First-principles data

The neutral Mo vacancy (V_Mo) (site 1 of 6) in Mo14NbTi in Cmmm (supercell size: 32 atoms) was studied in DFT (PBEsol), where its density of states within about 0.4 eV of the Fermi level equals 0.691 states/eV per atom.